Calculated properties

Compound & Space group & Theory & Remark & Total magnetic moment per atom [Bohr magnetons per atom] \\
\hline
Ni-Cd compound NiCd$_{2}$ & Fd$\bar{3}$m & r²SCAN & - & 0.0 \\
NaNi5Ge3 & P4/mmm & r²SCAN & - & 0.0 \\
Au$_{2}$GeP$_{3}$ & Pc & r²SCAN & - & 0.0 \\
LiAg$_{3}$O$_{4}$ (lithium silver oxide) & P2/m & r²SCAN & - & 0.0 \\
Fe$_{2}$CoB$_{3}$ (iron cobalt boride) & P$\bar{1}$ & r²SCAN & - & 0.7 \\
Pt10Au3Zn9 & C2/m & r²SCAN & - & 0.0 \\
NiGa$_{16}$Sn$_{7}$O$_{40}$ (nickel gallium tin oxide) & Pmm2 & GGA-PBEsol & - & 0.0 \\
C49 TiSi$_{2}$ & Cmcm & r²SCAN & - & 0.0 \\
Ba$_{2}$AgBiO$_{6}$ (barium silver bismuth oxide) & Fm$\bar{3}$m & r²SCAN+rVV10 & - & 0.0 \\
Ra3Pd2 & P63/mmc & r²SCAN & - & 0.0 \\
HgZn$_{3}$Ge$_{4}$I$_{16}$ & Pm & r²SCAN & - & 0.0 \\
Ga$_{2}$Se$_{2}$S & R3m & r²SCAN+rVV10 & - & 0.0 \\
Ca$_{25}$NiS$_{24}$ (calcium nickel sulfide) & Immm & r²SCAN & - & 0.0 \\
Ti$_{30}$WMo$_{6}$N$_{39}$ (titanium tungsten molybdenum nitride) & P1 & r²SCAN & - & 0.0 \\
NaSrBi2Se4 & I-4m2 & r²SCAN+rVV10 & - & 0.0 \\
MgCd$_{2}$ZnGe$_{4}$N$_{8}$ & P1 & HSE06+D3 & - & 0.0 \\
Pa-Ru-Al compound PaRu$_{2}$Al & Fm$\bar{3}$m & r²SCAN & - & 0.0 \\
Rb$_{3}$Sr$_{2}$NbO$_{6}$ (rubidium strontium niobium oxide) & C2/m & r²SCAN+rVV10 & - & 0.0 \\
LiBa$_{2}$IO$_{6}$ & Fm$\bar{3}$m & r²SCAN & - & 0.0 \\
Mg$_{3}$Si$_{2}$O$_{5}$(OH)$_{4}$ & P31m & HSE & - & 0.0 \\
Mn$_{8}$Co$_{13}$Sb$_{8}$ (manganese cobalt antimonide) & I$\bar{4}$m2 & r²SCAN & - & 1.4 \\
Ba$_{2}$FeCu$_{3}$As$_{4}$ (barium iron copper arsenide) & P4$_{2}$/mcm & r²SCAN & - & 0.3 \\
ordered ZnTe$_{0.5}$S$_{0.5}$ & I$\bar{4}$2d & r²SCAN+rVV10 & - & 0.0 \\
Lu-Co-Ni compound Lu$_{15}$Co$_{16}$Ni$_{17}$ & R$\bar{3}$m & r²SCAN & the magnetic order is undecided & 0.4 \\
LiLaAg$_{15}$Ga$_{8}$Al$_{7}$Se$_{32}$ & P1 & HSEsol & - & 0.0 \\
Ag3TaTe3Se & R3m & r²SCAN & - & 0.0 \\
MoC (molybdenum carbide) & I4$_{1}$md & DFT-LDA & - & 0.0 \\
MoPo$_{2}$O$_{7}$ & Pmn2$_{1}$ & r²SCAN+rVV10 & - & 0.0 \\
Ca3BiI3 & I4132 & r²SCAN+rVV10 & - & 0.0 \\
CsSi3P2 & Amm2 & r²SCAN+rVV10 & - & 0.0 \\
AgWS$_{2}$I & P2/c & r²SCAN+rVV10 & - & 0.0 \\
YHf$_{2}$ZrN$_{4}$ (yttrium hafnium zirconium nitride) & R$\bar{3}$m & GGA-PBEsol & - & 0.0 \\